DFT results

formula; system; functional; remark; result
polar orthorhombic (Pca21) ZrO2 with Ca on 3.12% of the cation sites and compensating vacancies on 1.56% of the O sites; clamped to the polar phase's (111) plane at +3% biaxial strain, in its own lowest orientation, one quasi-random Zr31CaO63 cell; DFT-PBEsol; not checked against measurements; calculated energy band gap (counting any defect levels) 3.56 eV
wurtzite-structure GaN with 8.33% of its cation sites occupied by Yb; stress-free, one quasi-random Ga44Yb4N48 cell; DFT-PBEsol; "the same calculation in HSE06 missed its lab check; 4f levels left out"; calculated energy band gap (counting any defect levels) 1.93 eV
wurtzite AlN with Mg on 8.33% of the cation sites and Sn on 8.33% of the cation sites; stress-free, one quasi-random Al40Mg4Sn4N48 cell; DFT-HSE06; this method missed its lab check; calculated energy band gap (counting any defect levels) 3.78 eV
monoclinic (P21/c) ZrO2 with Gd on 6.25% of the cation sites and compensating vacancies on 1.56% of the O sites; stress-free, one quasi-random Zr30Gd2O63 cell; HSE06 on r²SCAN+rVV10 geometries; "not checked against measurements; 4f levels left out"; calculated energy band gap (counting any defect levels) 5.19 eV
tetragonal (P42/nmc) HfO2 with Al on 6.25% of the cation sites, compensating vacancies on 1.56% of the O sites and uncompensated vacancies on 3.12% of the O sites; stress-free, one quasi-random Hf30Al2O61 cell; DFT-r2SCAN; "not checked against measurements; the tetragonal cell is distorted, and is tetragonal only on average"; calculated energy band gap (counting any defect levels) 1.83 eV
gallium-doped TiO2 anatase (2 Ga in place of titanium and 1 vacant oxygen site in 8 formula units); lowest arrangement found, stress-free, space group C2/m; r²SCAN+rVV10; "not checked against measurements; the anatase cell is probably only metastable"; calculated energy band gap 3.03 eV
t-ZrO2:Sr (P42/nmc) with 3.12% Sr on the cation sublattice and 1.56% charge-compensating V_O on the O sublattice; clamped to the polar phase's (111) plane at +2% biaxial strain, in its own lowest orientation, one quasi-random Zr31SrO63 cell; HSE06 on r²SCAN+rVV10 geometries; "not checked against measurements; the tetragonal cell is distorted, and is tetragonal only on average"; calculated energy band gap (counting any defect levels) 5.23 eV
perovskite SrTiO3:Ba (3 Ba_Sr per 4 f.u.); lowest arrangement found, (110) film at -2% biaxial strain, space group Pmm2; DFT-PBEsol; "not checked against measurements; for one orientation of the dopants"; calculated energy band gap 1.99 eV
periodic (100) heterostructure of rutile-structured TiO2 and SiO2; 1 and 1 cation planes in turn, stress-free, space group Cmmm; DD-PBE0 on r²SCAN+rVV10 geometries; not checked against measurements; calculated energy band gap 2.73 eV
single layer of SnS-type SnS; at -1% biaxial strain, relaxed from a polar start; PBEsol with spin-orbit coupling; not checked against measurements; calculated energy band gap 1.18 eV
HfO2 with the monoclinic P21/c structure and dual cation substitution by Lu (6.25%) and Ta (6.25%); stress-free, one quasi-random Hf28Lu2Ta2O64 cell; HSE06 on r²SCAN+rVV10 geometries; not checked against measurements; calculated energy band gap (counting any defect levels) 5.24 eV
polar orthorhombic (Pca21) Hf0.5Zr0.5O2 with C on 12.5% of the cation sites; stress-free, one quasi-random Hf14Zr14C4O64 cell; r²SCAN+rVV10; not checked against measurements; calculated energy band gap (counting any defect levels) 3.78 eV